Computed values

monoclinic Bi8In3Nb4SbO28 in P2/m | DFT-HSE06 (remark: with spin-orbit coupling) | energy relative to competing phases 101 meV atom⁻¹